## tetragonal intermetallic CoNiBe6 (P4/mmm)
r²SCAN results
maximum local magnetic moment: 0.92 μB
saturation magnetization: 0.00 T
absolute DOS spin polarization at EF: 0.00 %
lowest energy among non-FM spin configurations, referenced to FM: -27 meV per magnetic atom

## AlB2-type MnB2
r²SCAN results
maximum local magnetic moment: 2.90 μB
saturation magnetization: 0.00 T
absolute DOS spin polarization at EF: 0.00 %
lowest energy among non-FM spin configurations, referenced to FM: -212 meV per magnetic atom
lab value: ordered moment = 2.6 μB (for Mn, 77 K), saturation moment per atom = 0.0633 μB (AlB2 type)